DFT results

compound & space group & system & method & result \\
\hline
Mo$_{2}$SiGe$_{3}$ & Pm & under biaxial strain of +3% in the (001) plane & PBEsol & N(E) within ~0.4 eV of E$_{F}$ 0.141 states/eV per atom; E$_{strained}$ − E$_{unstrained}$ 28.90 meV per atom; direction-averaged in-plane stress σ$_{ip}$ (positive for tension) 9.813 GPa \\
YSc$_{4}$Al$_{2}$N$_{7}$ & I4mm & -2.4% (100) biaxial strain, out-of-plane dimension fixed & SevenNet-l3i5 (machine-learned potential) & E$_{strained}$ − E$_{unstrained}$ 19.64 meV per atom; direction-averaged in-plane stress σ$_{ip}$ (positive for tension) -12.29 GPa \\